First-principles data

formula & symmetry & method & result \\
\hline
rhombohedral Ba$_2$NH & R-3m & r²SCAN & net magnetic moment 0.00 μB/atom \\
orthorhombic CsTaS$_3$ & Cmc2$_1$ & r2SCAN+rVV10 & volume 27.9 Å³/atom \\